First-principles data

compound & symmetry & system & method & remark & result \\
\hline
the aqueous equilibrium [Ge(OH)4] + HF ⇌ [GeF(OH)3(H2O)] & - & - & ωB97M-V/SMD//B3LYP-D4 with 12 explicit outer waters & not checked against measurements, and ωB97M-V/SMD's mean absolute error on binding constants is 1.8 log units & log K at 25 °C 3.4; ΔrG° at 25 °C -19.2 kJ mol⁻¹ \\
SiCl₃CH₃(ads) on Cu(111) & - & - & optB88-vdW//rev-vdW-DF2 & the same calculation in rev-vdW-DF2 missed its lab check on binding energies & adsorption free energy in the harmonic approximation at 200 °C and 10 Pa 0.67 eV; adsorption free energy in the harmonic approximation at 300 °C and 10 Pa 0.90 eV; adsorption free energy in the harmonic approximation at 400 °C and 10 Pa 1.14 eV \\
amorphous SiO₂ surface with OH at an areal density of 4.1 nm⁻² & - & Mo atom (in C12H31MoN4; bonded to 4 N, and to O of the surface) of reacted Mo(NtBu)2(NMe2)2 (turned into C12H31MoN4 (with H from the slab, on O)), adsorbed at an areal density of 0.34/nm² & r²SCAN ΔSCF on r²SCAN+rVV10 geometries & not checked against measurements; one small patch, and a learned potential made the glass; the surface is metastable, as it has a lower form; other products may be lower; less sure for a transition metal in a compound & core-level Mo 3d5/2 binding-energy shift (relative to Mo bonded to 4 N in gaseous Mo(NtBu)2(NMe2)2) 0.60 eV; initial-state part of the Mo 3d5/2 shift (relative to Mo bonded to 4 N in gaseous Mo(NtBu)2(NMe2)2) 1.14 eV; final-state (screening) part of the Mo 3d5/2 shift (relative to Mo bonded to 4 N in gaseous Mo(NtBu)2(NMe2)2) -0.54 eV \\
the reaction Ta(CH3C(CH2)(CH3)N)* → Ta* + CH3C(CH2)(CH3)N* on N-terminated ε-TaN(10-11) & - & - & optB88-vdW//rev-vdW-DF2 & the same calculation in rev-vdW-DF2 missed its lab check & energy barrier for the surface reaction from the adsorbed initial state 1.14 eV \\
amorphous In-Ga-Zn-O (In:Ga:Zn = 4:1:1) & - & In atom (with a share of the trapped electrons; neighbours O at 2.12, 2.16, 2.22 and 2.35 Å; nearest metal In at 2.86 Å; 1.89 Å from the defect) at an O vacancy (charge 0; the missing O was bonded to 3 In; nearest metals In at 1.5 Å, In at 1.9 Å, In at 2.9 Å, In at 3.5 Å and In at 3.7 Å) & HSE06 ΔSCF on r²SCAN geometries & not checked against measurements; a learned potential made the glass; the structure isn't a minimum in HSE06 & EB(In 3d) − ⟨EB(In 3d, defect-free film)⟩ -0.21 eV \\
Ru(PF₃) on P/Ru(0001) at an P precoverage of 5.9 atoms/nm² & - & surface cell area 1.02 nm² & rev-vdW-DF2 & the surface itself rearranges & shortest interfacial Ru–P bond, adsorbate Ru to surface P 2.34 angstrom; minimum Ru-Ru bond length between adsorbate and surface 2.71 angstrom; Ru–P bond length in the adsorbate 2.23 angstrom; r_max(F–P), adsorbate-internal bonds 1.58 angstrom \\
isolated As⁰–In⁰ atom pair & - & lowest state identified, atoms colliding head-on, vs. initial relative kinetic energy & scalar-relativistic LDA & not checked against measurements & apsis of the collision at 1000 eV 0.649 angstrom; apsis of the collision at 3000 eV 0.4637 angstrom \\
hydroxylated tetragonal SrTiO3(001), SrO-ended, with 3.3 OH that bridge two Sr and 3.3 lattice OH per nm² & - & etch step *Sr + *OH + HF(g) → *Sr-F + H2O(g) (HF turning OH into H2O, with its F going to Sr), 1.21 nm² surface cell & r²SCAN+rVV10 & not checked against measurements; a better way to the gas may need less; the surface is metastable, as it has a lower form & desorption energy (E_des) of the gas-phase product 1.37 eV \\
reaction Ir(Me-amd)* → Ir* + Me-amd* on Si-terminated IrSi(011) (axes b < a < c) & - & Me-amd: N,N'-dimethylacetamidinate & rev-vdW-DF2 & this method puts whole depositions too far uphill & surface reaction energy ΔE, each adsorbate in its own cell 0.34 eV \\
tetragonal molybdenum silicide (Mo₅Si₃) & I4/mcm & Mo excess of 0.2 at.% & RPBE + transition-state theory with r²SCAN vibrations & the same calculation in r2SCAN missed its lab check on diffusion in compounds; a lower path may exist & diffusion activation energy Q of Si in the c direction at 300 °C (net atomic transport, not tracer) 1.54 eV; log10 D_Si (cm²/s) at 100 °C, ∥ c, net transport, not tracer -24.5; log10 D_Si (cm²/s) at 300 °C, ∥ c, net transport, not tracer -17.3; log10 D_Si (cm²/s) at 400 °C, ∥ c, net transport, not tracer -15.3 \\
orthorhombic Pbcn HfO₂ & - & epitaxial constraint: polar phase (101), biaxial strain +2%, orientation chosen by lowest energy for this phase & DFT-LDA & not checked against measurements & total energy difference with respect to the Pca2_1 ferroelectric film 104.2 meV per formula unit \\
F-terminated m-ZrO₂(1̄11) (18.0 F nm⁻²) & - & reaction Zr* + 4 F* + 4 HCOOH(g) → Zr vacancy + Zr(HCOO)4(g) + 4 HF(g) at a top Zr atom (originally bonded to already come out onto the surface, 6.4 Å from its site, and has 6 F), restructured surface, 1.33 nm² supercell & HSE06-D3(BJ)//r²SCAN+rVV10 & r2SCAN+rVV10 missed its lab check on which materials etch; the surface has many rebuilt forms, and lower ones may exist; the surface is metastable, as it has a lower form & net reaction energy per atom removed 3.35 eV \\